Computed values

an O vacancy near the interface of monoclinic HfO2(001) on amorphous SiO2 (2.0 Å into the amorphous SiO2 from interface 1) was studied in TASK (remark: one site in one model; a metastable level in HSE06; the same calculation in HSE06 missed its lab check), where its ε(+2/+1) − E_VBM (monoclinic HfO2) equals 3.45 eV.